When CoRuIrMgC in Pmmm (3/3 SL) is calculated with PBEsol, the mean distance from Ir to its 2 nearest neighbours is 2.021 Å.